{"formula": "monoclinic Ga2O3", "case": "N-for-O substitution neighboring a Hf-for-Ga substitution, net charge 0, O and Ga sites with coordination numbers 4 and 6 respectively, defect symmetry C1", "xc": "HSE06 at r2SCAN's lattice", "d_min(N–Ga) at the defect [Å]": 1.852}
{"formula": "bixbyite In2O3", "sg": "Ia-3", "case": "Ga on In's site next to N on O's site, charge -1, C1 symmetry", "xc": "PBEsol at r2SCAN's lattice", "N–Ga bond length at the defect [Å]": 1.976}